Computed values

NaH2N (P-421m) | rVV10 | lowest q = 0 optical phonon frequency ν_opt (minus sign if imaginary): 136.1 cm^-1